Computed values

According to r²SCAN, substitutional arsenic on the indium site (As_In) in zinc blende InP (zero net charge) has an As off-centering distance d_off of 0.00 Å.
According to PBEsol ΔSCF on r2SCAN+rVV10 geometries, a C atom (bonded to 3 H and N; one of 6 alike) of intact adsorbed In(NMe2)3 on bare amorphous InGaZnO4 (coverage 0.86 per nm²) (remark: not checked against measurements; one small patch, and a learned potential made the glass) has a core-level C 1s binding-energy shift (relative to C bonded to 3 H and N in gaseous In(NMe2)3) of 0.37 eV.
At the a collision-limit estimate on ωB97M(2)//PBE0-D3(BJ) level, the gas-phase reaction InMeF2 → InF2 + Me (remark: not checked against measurements) shows a log10 of the upper limit to the high-pressure-limit rate constant (s⁻¹) at 200 °C of -11.7, a log10 of the upper limit to the high-pressure-limit rate constant (s⁻¹) at 300 °C of -6.4 and a log10 of the upper limit to the high-pressure-limit rate constant (s⁻¹) at 400 °C of -2.8.
At the r2SCAN+rVV10 level, the etch step (*O)3SiF + HCl(g) → (*O)2SiClF + *OH (HCl breaking the Si-O back bond) on a-SiO2 slab carrying 1.4 free OH per nm² of surface (1.45 nm² slab cell, reaction at the Si with starting bonds of 1.58 Å to F and 1.63, 1.63 and 1.65 Å to O, of which the 1.65 Å one is cleaved) (remark: one patch of a glass that a learned potential made; one site of one small amorphous model; the surface is metastable, as it has a lower form) shows a ΔZPE for reactant adsorption of 0.06 eV.
At the RPBE//r2SCAN+rVV10 level, the reaction O-ZnEt* + N2O → O-Zn(OEt)* + N2 (oxidant's insertion; following O-H* + ZnEt2 → O-ZnEt* + C2H6; the grafted Zn is bonded to one O and one OH of the surface) on hydroxylated wz-ZnO(0001) with 5.6 bridging OH per nm² (surface supercell of 1.08 nm²) (remark: not checked against measurements; a structure isn't fully relaxed; the polar slab has an unscreened field) shows an activation energy with respect to the adsorbed reactant of 1.43 eV, a ΔETS with reactants at infinite separation as reference of 1.72 eV, an activation energy of the reverse reaction starting from the adsorbed products of 3.85 eV and an Ea,overall incl. desorption (largest energy increase from any state to a later one) of 1.72 eV.
At the ωB97M-V/C-PCM//B3LYP-D4 level, the conversion of CH3C(O)OOH and Si(OH)2(SiH3)2 to CH3COOH and Si(OH)2(SiH3)(OSiH3) in an aqueous medium (undissociated solutes at 1 mol L⁻¹ in pure water, no explicit solvent molecules) (remark: checked against only a few measurements) shows a Gibbs free energy change for the reaction at 25 °C of -550.0 kJ/mol.
According to HSE06 ΔSCF on r2SCAN geometries, substitutional ruthenium on the hafnium site (Ru_Hf) in monoclinic HfO2 (#14) (charge -2, atom: O with 3 Hf at 2.11 to 2.20 Å and 1 Ru at 2.34 Å, 2.3 Å from the defect) (remark: such values missed their lab check) has a ΔEB(O 1s) relative to the same site in the perfect lattice of -0.96 eV and an O 1s core-level binding energy shift relative to the average over O sites in the perfect crystal of -0.70 eV.
At the HSE06 on r2SCAN geometries level, a Ga atom (neighbours O at 1.85, 1.85 and 1.85 Å; nearest metal Zn at 3.01 Å; 2.0 Å from the defect) with the most spin in its sphere at an O vacancy (charge +1; the missing O was bonded to 3 Ga; nearest metals Ga at 1.8 Å, Ga at 2.0 Å, Ga at 2.1 Å, Zn at 3.3 Å and Zn at 3.6 Å) in amorphous Ga-Zn oxide (Ga:Zn = 1:1) (remark: a learned potential made the glass; this form is never the stable one in HSE06) shows a s contribution to the local spin moment in the PAW sphere of 0.111 electrons, a p component of the local spin magnetization in the PAW sphere of 0.115 electrons and a d component of the site-projected spin magnetisation (PAW sphere) of 0.008 electrons.
At the HSE06 ΔSCF on r2SCAN geometries level, an In atom (with a share of the trapped electrons; neighbours O at 2.08, 2.15, 2.25 and 2.36 Å; nearest metal In at 2.91 Å; 1.89 Å from the defect) at an O vacancy (charge 0; the missing O was bonded to 2 In, 1 Ga and 1 Zn; nearest metals In at 1.8 Å, In at 1.9 Å, Ga at 2.2 Å, Zn at 2.5 Å and Ga at 3.6 Å) in amorphous oxide with a metal composition of In:Ga:Zn = 1:3:2 (remark: not checked against measurements; a learned potential made the glass) shows an indium 3d core-level binding energy minus its mean value in the film without defects of -0.45 eV.
According to r2SCAN-D4/SMD//B3LYP-D4, the aqueous cleavage of the Si-O bond of SiF2-O in the ring SiF2O(SiH2O)4 (a cluster model of SiO2) by F⁻ (3 extra explicit H2O, [etchant] = 1 M, associative pathway) (remark: this method missed its lab check; in ωB97M-V/SMD it lies below a neighboring minimum, so is no barrier from that side) has a Gibbs free energy of the first transition state (Si-F bond formation) relative to the separated reactants at 25 °C of 19.0 kJ/mol and a ΔG_TS4 relative to the sum of the isolated reactants (Si-O scission, T = 25 °C) of 13.4 kJ/mol.
According to a mean-field microkinetic model on rev-vdW-DF2 (worse than guessing on published processes), thermal ALD of NiAl on Al/Ni-terminated NiAl(110) from Ni(EtCp)2, then AlCl3, then H2 (doses: 10 Pa for 2 s then 100 Pa for 10 s then 100 Pa for 10 s, with 5 s purges) (remark: this model missed its lab check; growth from the precursor alone may be false; the model has no sink for the precursor's carbon, so any that stays limits growth; unlimited, CVD-like growth from an endless supply of gas, off the film's composition, with solid C favoured; not yet steady) has a net growth per cycle (GPC) of Al at 200 °C of 0.13 atoms/nm² and a net growth per cycle (GPC) of Ni at 200 °C of 0.25 atoms/nm².
According to r²SCAN, an O atom (bonded to 1 In and 3 Zn; 3.16 Å from the defect) at interstitial H (charge -1; as a hydroxyl; nearest metals In at 2.5 Å, Zn at 2.7 Å, In at 2.7 Å, In at 2.8 Å and In at 3.1 Å) in amorphous In-Ga-Zn oxide (In:Ga:Zn = 3:1:1) (remark: not checked against measurements; a learned potential made the glass; it may ionize in a larger cell; metals trap two of the electrons, and in HSE06 such forms are almost never as stable as charge +1; includes a lasting rearrangement of the glass; without the cell's charged background, about 0.2 eV higher per unit of positive charge; with the core hole its sign may differ) has an initial-state ΔBE(O 1s) vs. the O mean in the defect-free film of -0.35 eV and an O 1s binding energy shift without final-state effects, relative to the same atom in the absence of the defect of -0.30 eV.